Computed values

At the Stillinger-Weber (force field) level, Cd4SSeTe2 (space group #25) shows a V/N of 30 Å³/atom.

At the MS2 level, Be2CsF8Na2Rb (space group #143) shows a V/N of 17 Å³/atom.

At the MACE-MPA-0+D3(BJ) (machine-learned potential) level, Br2NbSSe (space group #12) shows a V/N of 24 Å³/atom.

According to PET-OMat-S (machine-learned potential), MgNiO2 (space group #166) has a V/N of 9 Å³/atom.